Calculated properties

ωB97X-D3(BJ) run on HfI₄ + Si(OH)(OSiH₃)₃ → Hf(OH)I₃ + SiI(OSiH₃)₃ transition state (gas phase), singlet path; second reactant: a molecular model of a lone silanol; surface modeled: silica (remark: another of the model's groups binds in the highest saddle, which may lie too low) finished: length of the forming Si–I bond = 2.78 Å, MBO of the forming Si–I bond = 0.54
ωB97X-D3(BJ) run on the transition state of the gas-phase ligand exchange HfI4 + SiH3N(CH3)2 → Hf(N(CH3)2)I3 + SiH3I, singlet path finished: length of the forming Si–I bond = 2.53 Å, MBO of the forming Si–I bond = 0.85
ωB97X-D3(BJ) run on gaseous SiI4, name: silicon tetraiodide finished: distance from the silicon centre to a ligand iodine atom = 2.399 Å, θ_min(I–Si–I) = 109 deg, largest I–Si–I bond angle = 110 deg